compound; space group; method; remark; E_mix (ref. MgIn2Se4 and MgIn2S4, both I-4) [meV atom⁻¹]
MgIn2Se3S; P1; HSE06; doubtful: it includes the strain energy of another functional's geometry; 1.951